Simulation summary

At the r²SCAN level, tungsten disilicide (I4/mmm) (C11b-type structure, tensile axis [101], uniaxial stress state) shows an interatomic distance of the most elongated W-Si neighbor pair at 0% strain in tension of 2.612 Å, an interatomic distance of the most elongated W-Si neighbor pair at 1% strain in tension of 2.635 Å, an interatomic distance of the most elongated W-Si neighbor pair at 2.5% strain in tension of 2.669 Å, an interatomic distance of the most elongated W-Si neighbor pair at 5% strain in tension of 2.732 Å, an interatomic distance of the most elongated W-Si neighbor pair at 7.5% strain in tension of 2.797 Å and an interatomic distance of the most elongated W-Si neighbor pair at 10% strain in tension of 2.866 Å.